First-principles data

- Fe_6 on TiN(111):O, with O in all sites of the next N layer, minimum-energy configuration found, non-reacted with the surface: RPBE (remark: the same calculation in r2SCAN+rVV10 missed its lab check; a larger cell may hold a lower, longer shape; an idealized termination) energy cost of splitting off one atom as an isolated adatom 1.06 eV
- 6-atom Ta cluster on β-Si3N4(10-10) with 4.5 NH2 and 4.5 NH per nm², minimum-energy configuration found, non-reacted with the surface: rev-vdW-DF2 (remark: the same calculation in r2SCAN+rVV10 missed its lab check; may include a change of the surface itself; rests on an intact structure that is metastable against reacting with the surface) energy cost of splitting off one atom as an isolated adatom 4.57 eV
- Nb_3 cluster on the clean distorted cubic TaN(100) surface, minimum-energy configuration found, non-reacted with the surface: r2SCAN+rVV10 (remark: this method missed its lab check; rests on an intact structure that is metastable against reacting with the surface; the program warned about an electronic state; the slab's magnetism may be an artefact; a soft, vacancy-free slab, unlike the real crystal) energy cost of splitting off one atom as an isolated adatom 1.54 eV